DFT results

Formula & Case & Theory & Remark & Decimal log of the ratio of uptake rates on Ru(0001) and on OH-terminated Si3N4 at 150 °C & Decimal log of the ratio of uptake rates on Ru(0001) and on OH-terminated Si3N4 at 250 °C & Decimal log of the ratio of uptake rates on Ru(0001) and on OH-terminated Si3N4 at 350 °C \\
\hline
clean Ru(0001) slab versus a β-Si3N4(0001) slab with mixed termination (6.0 OH + 6.0 NH per nm²) & initial uptake of bis(ethylcyclopentadienyl)ruthenium with no inhibitor, precursor supplied at 10 Pa & transition-state theory on r2SCAN+rVV10 (no better than guessing on published processes) & this method missed its lab check on sticking probabilities; first steps on ideal surfaces, not a film's selectivity; the slab has a lower form; this approach missed its lab check on selectivity; uptake on Ru(0001) may be too high & 23.1 & 18.5 & 15.3 \\